Simulation summary

SrMg2P2 in P-3m1, (11-20) surface, 12.8 Å film
functional: LDA
E_vac − E_VBM: 4.50 eV

Ir5Sn7 in I4mm, no. 107, Ga on the Sn site (GaSn) (site 2 of 3), 1 out of 21
functional: r²SCAN
average DOS within approximately ±0.4 eV of the Fermi level: 0.371 states/eV per atom

YB6 (yttrium hexaboride) in Pm-3m, no. 221, Cl on the B site (ClB), 1 out of 24
functional: vdW-DF3-opt1
remark: doubtful: it includes the strain energy of another functional's geometry
substitution energy E_sub: 3.77 eV

AlNNiSc in P4/nmm, no. 129, (101) surface plane, slab thickness = 9.4 Å
functional: LDA
average DOS within approximately ±0.2 eV of the Fermi level: 0.500 states/eV per atom